Computed values

Hf₆Rh₅Pd in Immm, #71 by r²SCAN -> real part of the dielectric constant at a wavelength of 633 nm -6.5, ε″(633 nm) 9.0
La2RuPt3Ga4 in P-4m2 by r²SCAN -> real part of the dielectric constant at a wavelength of 633 nm -3.0, ε″(633 nm) 18
HfNiRhSn in F4̄3m, #216 by r²SCAN -> real part of the dielectric constant at a wavelength of 633 nm 13, ε″(633 nm) 15
Ca5YAu6 in Immm by r²SCAN -> real part of the dielectric constant at a wavelength of 633 nm -5.8, ε″(633 nm) 3.5
NiCu in R3̄m, #166 by r²SCAN -> real part of the dielectric constant at a wavelength of 633 nm -14, ε″(633 nm) 17
Ca₂Mg₃Pd in R3̄m, #166 by r²SCAN -> real part of the dielectric constant at a wavelength of 633 nm -13, ε″(633 nm) 6.3
Nb₂IrGa₃ in P6₃/mmc, #194 by r²SCAN -> real part of the dielectric constant at a wavelength of 633 nm 5.4, ε″(633 nm) 22
Mg₂SnN in R3̄m, #166 by r²SCAN -> real part of the dielectric constant at a wavelength of 633 nm -7.3, ε″(633 nm) 6.9
LuNiPb in P-62m by r²SCAN -> real part of the dielectric constant at a wavelength of 633 nm 0.76, ε″(633 nm) 21
V₆RhCu in Pm3̄, #200 by r²SCAN -> real part of the dielectric constant at a wavelength of 633 nm -11, ε″(633 nm) 36
Zr3Ir2PdZn3 in P-62m by r²SCAN -> real part of the dielectric constant at a wavelength of 633 nm 4.0, ε″(633 nm) 17
PdAuZn₄ in C2/m, #12 by r²SCAN -> real part of the dielectric constant at a wavelength of 633 nm -16, ε″(633 nm) 11
Ba2Ag3Au4In in P-4m2 by r²SCAN -> real part of the dielectric constant at a wavelength of 633 nm -11, ε″(633 nm) 18
VMn₂As in Fm3̄m, #225 by r²SCAN -> real part of the dielectric constant at a wavelength of 633 nm 0.02, ε″(633 nm) 31
Ta₂MoMn in Pmma, #51 by r²SCAN -> real part of the dielectric constant at a wavelength of 633 nm 7.9, ε″(633 nm) 29
Ba4MgSn3O12 in Im-3m by r²SCAN -> real part of the dielectric constant at a wavelength of 633 nm 2.1, ε″(633 nm) 0.30
AgAu₄ZnAl₂ in R3̄m, #166 by r²SCAN -> real part of the dielectric constant at a wavelength of 633 nm -14, ε″(633 nm) 20
Sr5Cd2Sb5F in Cmcm by r2SCAN+rVV10 -> real part of the dielectric constant at a wavelength of 633 nm 15, ε″(633 nm) 3.8
La₂Ir₄AlSn₃ in P4̄m2, #115 by r²SCAN -> real part of the dielectric constant at a wavelength of 633 nm 2.3, ε″(633 nm) 17
BaSr3Zn4 in P4/mmm by r²SCAN -> real part of the dielectric constant at a wavelength of 633 nm -7.9, ε″(633 nm) 12
Ag₆AuIn₂ in C2/m, #12 by r²SCAN -> real part of the dielectric constant at a wavelength of 633 nm -17, ε″(633 nm) 11
Y₂CuAu₄Al₃ in P4̄m2, #115 by r²SCAN -> real part of the dielectric constant at a wavelength of 633 nm -11, ε″(633 nm) 9.3
Ca₃Ag₃P in Cmcm, #63 by r²SCAN -> real part of the dielectric constant at a wavelength of 633 nm -0.47, ε″(633 nm) 14
TmCo₆Ge₆ in P6/mmm, #191 by r²SCAN -> real part of the dielectric constant at a wavelength of 633 nm 6.5, ε″(633 nm) 15
BaAl₃Ge₂ in C2/m, #12 by r²SCAN -> real part of the dielectric constant at a wavelength of 633 nm 15, ε″(633 nm) 23
Zr₄NiAg in P4/mcc, #124 by r²SCAN -> real part of the dielectric constant at a wavelength of 633 nm -10, ε″(633 nm) 18
HfZr₃Rh₄ in P4/mmm, #123 by r²SCAN -> real part of the dielectric constant at a wavelength of 633 nm -3.1, ε″(633 nm) 9.9
Ag5ZnGa2 in Immm by r²SCAN -> real part of the dielectric constant at a wavelength of 633 nm -20, ε″(633 nm) 18
YHfRh₂ in P4/mmm, #123 by r²SCAN -> real part of the dielectric constant at a wavelength of 633 nm -3.2, ε″(633 nm) 11
LaPd₄Si₁₂ in Im3̄, #204 by r²SCAN -> real part of the dielectric constant at a wavelength of 633 nm 2.1, ε″(633 nm) 21
LaAg₂Al₁₀ in Fmmm, #69 by r²SCAN -> real part of the dielectric constant at a wavelength of 633 nm -26, ε″(633 nm) 27
CaW₂Si₂C in P4/mmm, #123 by r²SCAN -> real part of the dielectric constant at a wavelength of 633 nm 6.8, ε″(633 nm) 22